Simulation summary

The recoil ejection of CuCl from the surface of initially bare Cu(111), then modified (added Cl: 9.1 per nm²) (kick along the outward normal to the group CuCl as a whole with ligands that it shared with its neighbours, which has 9 Cu-Cu, 2 Cu-Cl and 2 Cl-Cu bonds to the surface and whose Cu lies 1.60 Å below the highest atom, 0.66 nm² cell at 0 K, one trajectory after a recoil of 5.297 eV) was studied in r2SCAN molecular dynamics, where its net spin moment inside the atomic spheres of the CuCl at 150.13 fs equals 0.00 μ_B, its net spin moment inside the atomic spheres of the CuCl at 181.39 fs equals 0.00 μ_B, its net spin moment inside the atomic spheres of the CuCl at 221.58 fs equals 0.00 μ_B and its net spin moment inside the atomic spheres of the CuCl at 270.7 fs equals 0.00 μ_B.